Computed values

crystal  symmetry  method  remark  heat of formation [eV/atom]
BaAg₂Ga₂  I4/mmm, no. 139  DFT (r2SCAN)  -  -0.3
Sc₂CdSi₂  P4/mbm, no. 127  DFT-LDA  -  -0.7
CaPt₄Ag  F-43m, no. 216  optB88-vdW  -  -0.6
HfZrS₂Te₂  P3m1, no. 156  rVV10  -  -1.2
Ba₂Zn₂SnAs  P-6m2, no. 187  MACE-MPA-0 (machine-learned potential)  -  -0.6
YZn2Al  Amm2  r2SCAN+SOC  -  -0.4
Ca₆STeSe₄  C2/m, no. 12  SCAN  doubtful: it includes the strain energy of another functional's geometry  -2.2
MgLa₂TiO₆  C2/m, no. 12  DFT (PBEsol)  -  -3.3